- bromellite (BeO), argon interstitial defect, with the pure elements as reservoirs: HSE06 (remark: a lower state may be missing; the guest may have taken a host atom's site; not checked against measurements) formation energy with Fermi level at valence band top (charge +2) 6.11 eV
- CdTe, potassium-on-cadmium substitution, in the growth that favours it most, with chemical potentials relative to the elements of -2.03 eV for K and -0.95 eV for Cd: r2SCAN+rVV10 with HSE06 band edges + a polaron self-interaction correction (remark: not checked against measurements) formation energy with Fermi level at valence band top (charge 0) 1.69 eV
- hafnon (HfSiO₄), platinum-on-hafnium substitution, in the growth that favours it most, with chemical potentials relative to the elements of 0 eV for Pt and -9.45 eV for Hf: r2SCAN with HSE06 band edges (remark: not checked against measurements) formation energy with Fermi level at valence band top (charge +2) 3.21 eV, formation energy with Fermi level at valence band top (charge 0) 3.72 eV, formation energy with Fermi level at valence band top (charge -1) 6.61 eV, formation energy with Fermi level at valence band top (charge -2) 10.63 eV, formation energy with Fermi level at valence band top (charge -3) 16.23 eV, formation energy with Fermi level in mid gap 2.99 eV
- CuAu-ordered GaAlAs₂ (space group P4̄m2), iodine-on-arsenic substitution, an ordered alloy, in the growth that favours it most, with chemical potentials relative to the elements of -1.06 eV for I and -0.9 eV for As: r2SCAN with HSE06 band edges (remark: not checked against measurements) formation energy with Fermi level at valence band top (charge +2) 0.27 eV, formation energy with Fermi level at valence band top (charge +1) 1.70 eV, formation energy with Fermi level at valence band top (charge 0) 3.07 eV, formation energy with Fermi level at valence band top (charge -1) 5.14 eV, formation energy with Fermi level at valence band top (charge -2) 7.06 eV, formation energy with Fermi level in mid gap 2.12 eV
- Zn2SnO4 (space group P4122), Li on Zn's site, on the 4a site with 6 O neighbours at a mean 2.12 Å, in the growth that favours it most, with chemical potentials relative to the elements of -2.93 eV for Li and -2.18 eV for Zn: r2SCAN with HSE06 band edges + a polaron self-interaction correction (remark: not checked against measurements) formation energy with Fermi level at valence band top (charge 0) 1.81 eV
- Pb₂ZrTiO₆ (space group R3m), gold interstitial defect, with the pure elements as reservoirs: HSE06 (remark: a lower state may be missing; an unsure finite-size correction; not checked against measurements) formation energy with Fermi level at valence band top (charge +5) -2.19 eV
- Y₃Al₅O₁₂ garnet, bromine-on-oxygen substitution, with the pure elements as reservoirs: HSE06 (remark: an unsure finite-size correction; a lower state may be missing; not checked against measurements) formation energy with Fermi level at valence band top (charge +5) 0.22 eV
- ZrSiO₄ (space group I4₁/amd), sodium-on-silicon substitution, in the growth that favours it most, with chemical potentials relative to the elements of -2.56 eV for Na and -7.11 eV for Si: r2SCAN with HSE06 band edges (remark: not converged with the cell's size; not checked against measurements) formation energy with Fermi level at valence band top (charge +3) 2.77 eV, formation energy with Fermi level at valence band top (charge +2) 3.66 eV, formation energy with Fermi level at valence band top (charge +1) 4.82 eV, formation energy with Fermi level at valence band top (charge 0) 6.48 eV